Simulation summary

formula	symmetry	method	result
Li$_{5}$AuO$_{4}$	No. 12	DFT (r2SCAN)	calculated density 4.83 g/cm3; energy relative to the most stable decomposition products -16 meV/atom; E$_{coh}$ 3.93 eV/atom
Pb$_{2}$Bi$_{2}$O$_{4}$S	No. 65	hybrid DFT (HSE06)	theoretical band gap 1.21 eV
SnGeTe$_{2}$	No. 160	r2SCAN+rVV10	calculated density 6.29 g/cm3
V2OCl2	I4/mmm	r2SCAN+rVV10	total magnetic moment per atom 0.00 μB per atom
Li8B7	P-6m2	DFT-PBE	calculated density 1.43 g/cm3; energy relative to the most stable decomposition products -35 meV/atom; E$_{coh}$ 3.97 eV/atom; density of states at the Fermi level 0.09 per eV per atom
CsHg$_{2}$GaF$_{6}$	No. 82	hybrid DFT (HSE06)	mean atomic volume 22.9 Å3/atom
Cs$_{3}$YH$_{6}$	No. 14	DFT-PBE	calculated density 3.16 g/cm3; energy relative to the most stable decomposition products 79 meV/atom; E$_{coh}$ 2.26 eV/atom
BaIr2Ge5	P4mm	DFT (r2SCAN)	calculated density 9.43 g/cm3; energy relative to the most stable decomposition products 53 meV/atom; E$_{coh}$ 4.86 eV/atom; density of states at the Fermi level 0.33 per eV per atom